Crystal & Symmetry & System & Method & Remark & CBM effective mass [m₀] \\
\hline
Au2H2PCl & Pm & - & optB88-vdW & - & 0.25 \\
trigonal LaGaAlSb3 & P3m1 & - & PBEsol & doubtful: the gap is so narrow that the bands may be inverted & 0.05 \\
In2AlAs3 & Pm & -1.2% uniaxial strain along [100] & r2SCAN & - & 0.06 \\
orthorhombic LaTaO4 & - & under 6 GPa & PBEsol & - & 0.94 \\
orthorhombic BaSrZr2O6 & Amm2 & - & PBE & doubtful: the result may have an error that comes from the set-up or the analysis & 0.53 \\
rhombohedral ordered Ga0.8Al0.2P & R3m & sheared by +4.5% between the [11-20] and [1-100] axes & vdW-DF-C09 & - & 0.38 \\
orthorhombic GeO2 & C2221 & - & PBE & - & 0.66 \\
orthorhombic MgMn3F8 & Immm & - & PBE & - & 0.56 \\
Sb2SeTe2 & - & ultrathin sheet & PBE & - & 0.10 \\
InAl2PAs2 & I-4m2 & at 1 GPa & GLLB-SC & doubtful & 0.17 \\
HfSn3O8 & P2/m & +1.2% biaxial strain in the (001) plane & PBE & - & 0.21 \\
cubic VCoSi & F-43m & - & PBEsol & - & 0.34 \\
GeBi2Sb2I2 & R-3m & -2.4% biaxial strain in the (0001) plane, other dimensions held & rev-vdW-DF2 & doubtful: the gap is so narrow that the bands may be inverted & 0.07 \\
tetragonal KLiTe & P4/nmm & (001) in-plane biaxial strain of -1.5% & WC & - & 0.24 \\
rhombohedral B2S3 & R-3c & - & vdW-DF & - & 0.43 \\
tetragonal PbZnSiSe4 & I-4 & - & rev-vdW-DF2 & - & 0.65 \\
SnSiO4 & Pmma & at 6 GPa & GLLB-SC & - & 0.66 \\
monoclinic Hf2ZrGeO8 & P2 & using the Hf2TiGeO8 cell parameters & PBEsol & - & 1.31 \\
MgZnO2 & R3m & at 2 GPa & PBEsol & - & 0.25 \\
monoclinic CdSnO3 & C2/m & uniaxial strain ε = +1.2% along [010] & TPSS & - & 0.19 \\
orthorhombic ordered Hf0.75Ti0.25O2 & C222 & - & LDA+U & - & 0.88 \\
orthorhombic Cs2SnBr3I3 & Fmm2 & - & PBEsol & doubtful: the gap is so narrow that the bands may be inverted & 0.23 \\
tetragonal ordered Hf0.25Zr0.75S2 & I-42m & under 1 GPa & PBE & - & 0.26 \\
orthorhombic InAl2N3 & Cmc21 & under uniaxial strain of +1.5% in the [001] direction, other dimensions fixed & PBEsol & - & 0.22 \\